| Compound | Space group | System | Theory | Remark | co-adsorption energy of neighbouring N2 fragments from a machine-learning interatomic potential at its own optimised geometries [eV] |
|---|---|---|---|---|---|
| ThOsSi | Pnma | (101) surface | PET-MAD, on structures that it relaxed and DFT didn't | on (101), nearest to Os and Si | -2.06 |
| NbRuAs | Pnma | (210) surface | PET-MAD, on structures that it relaxed and DFT didn't | on (210), nearest to Nb | -0.37 |